DFT results

Compound  Symmetry  Method  Enthalpy of formation [eV per atom]
CsNbO(SO4)2  Pnma  DFT-r2SCAN  -1.98
Y6Ni2Bi  Immm, no. 71  DFT-r2SCAN  -0.39
EuAt2·2H2O  C2/c  DFT-r2SCAN  -1.25
RbMgAcCl6  P-31c, no. 163  r2SCAN+rVV10  -2.49
LaGeF7  P21/c  DFT-r2SCAN  -3.49
Y4FeBi  C2/c, no. 15  DFT-r2SCAN  -0.30
Ba2SrSn2  P4/mbm, no. 127  DFT-r2SCAN  -0.72
Tb2OsB6  Pbam, no. 55  DFT-r2SCAN  -0.71
Fr2AgGaF6  Fm-3m, no. 225  DFT-r2SCAN  -2.65
Y4Ti3O12  P-1, no. 2  DFT-r2SCAN  -3.63
Ta2Mn4Al3C3  C2/c, no. 15  DFT-r2SCAN  -0.32
TlNpO3  P4/mbm, no. 127  r2SCAN+U  -2.51
RbCuZnSe2  Cmme, no. 67  r2SCAN+rVV10  -0.81
BaSr2Ca2F10  I4/mmm  DFT-r2SCAN  -4.20
Na2PaU2S6  C2/m, no. 12  r2SCAN+rVV10  -1.74
BaCu3P3  Pm-3n  DFT-r2SCAN  -0.47
SrZrTaIr2  I-4m2, no. 119  DFT-r2SCAN  -0.64
NpBrCl4  P-1  r2SCAN+rVV10  -1.72
Na3V(AsO4)(CO3)  P21/m, no. 11  r2SCAN+U  -1.95
ScMnB4  Pbam, no. 55  DFT-r2SCAN  -0.71
Sr3OS2  C2/c, no. 15  DFT-r2SCAN  -2.52
Li2CaUCl8  P-1, no. 2  r2SCAN+U  -2.21
NaPuF5  P-1  r2SCAN+U  -3.62
LiBa3Ru2O9  Cmcm, no. 63  DFT-r2SCAN  -2.15